{"formula": "NbSn2S6", "case": "neutral S-on-Sn antisite in a sheet, 27 atoms per supercell, pure elements as reference", "xc": "DFT-PBEsol", "formation energy [eV]": 2.37}
{"formula": "CaZn4Ge3", "sg": "P4/mmm", "case": "neutral Ge vacancy (8-fold site), 32-atom cell, from the pure elements", "xc": "DFT (LDA)", "remark": "doubtful: it includes the strain energy of another functional's geometry", "formation energy [eV]": 0.44}